DFT results

LaB3C3 (Pm-3n)
functional: r2SCAN
computed smallest direct band-gap energy Eg,dir: 1.72 eV

tetragonal PdCs3H3 (P4/mmm)
functional: HSE06
computed smallest direct band-gap energy Eg,dir: 1.99 eV

hexagonal HfK2S3 (P6_3/mcm)
functional: r2SCAN+rVV10
computed smallest direct band-gap energy Eg,dir: 1.54 eV

monoclinic Sc3Pt2Rb3S10 (C2/m)
functional: HSE06
computed smallest direct band-gap energy Eg,dir: 2.31 eV

FeGe2S5 (Ccc2)
functional: r2SCAN
computed smallest direct band-gap energy Eg,dir: 0.75 eV

tetragonal ordered Ba0.4Sr0.6O (I4/mmm)
functional: HSE06
computed smallest direct band-gap energy Eg,dir: 3.60 eV

tetragonal GaMg2CuS4 (I-42m)
functional: r2SCANh
computed smallest direct band-gap energy Eg,dir: 2.85 eV
ρ: 3.13 g/cm^3
E_hull (compound itself excluded from the hull): 36 meV/atom

trigonal lithium chromium oxide (P3m1)
functional: r2SCAN+U
computed smallest direct band-gap energy Eg,dir: 3.49 eV

orthorhombic AuRbTe (Cmcm)
functional: HSEsol
computed smallest direct band-gap energy Eg,dir: 2.80 eV
ρ: 6.01 g/cm^3

orthorhombic AgLiF3 (Pca2_1)
functional: r2SCAN
computed smallest direct band-gap energy Eg,dir: 0.94 eV

trigonal magnesium fluorosilicate (P312)
functional: r2SCAN
computed smallest direct band-gap energy Eg,dir: 9.10 eV

monoclinic NaCs2As7 (P2_1)
functional: HSE06
computed smallest direct band-gap energy Eg,dir: 2.04 eV

monoclinic KSi2O4Br (C2/m)
functional: r2SCAN+rVV10
computed smallest direct band-gap energy Eg,dir: 3.70 eV

Li4BiSe2I3 (P3m1)
functional: r2SCAN+D4
computed smallest direct band-gap energy Eg,dir: 1.78 eV

rhombohedral Re3GeAs6 (R-3m)
functional: HSE06
computed smallest direct band-gap energy Eg,dir: 1.22 eV

hexagonal PdCsBr3 (P6_3/mmc)
functional: r2SCAN+rVV10
computed smallest direct band-gap energy Eg,dir: 0.93 eV

NiMnUO6 (P312)
functional: r2SCAN+U
computed smallest direct band-gap energy Eg,dir: 1.71 eV

monoclinic MoYN2I2 (P2_1/m)
functional: HSE06
computed smallest direct band-gap energy Eg,dir: 1.11 eV

orthorhombic Ba2Ge (Pnma)
functional: HSE06
computed smallest direct band-gap energy Eg,dir: 0.30 eV

tetragonal HfThBr8 (I-4m2)
functional: HSE06
computed smallest direct band-gap energy Eg,dir: 3.61 eV

tetragonal TlKTe2 (I4/mcm)
functional: HSEsol
computed smallest direct band-gap energy Eg,dir: 1.08 eV
ρ: 6.10 g/cm^3
E_hull (compound itself excluded from the hull): -7 meV/atom

trigonal thallium(I) tungstate (P-3m1)
functional: HSE06
computed smallest direct band-gap energy Eg,dir: 4.24 eV

orthorhombic Ni3Na2Se4 (Immm)
functional: HSE06
computed smallest direct band-gap energy Eg,dir: 1.74 eV

Os2TaIn (Fm-3m)
functional: HSE06
computed smallest direct band-gap energy Eg,dir: 1.01 eV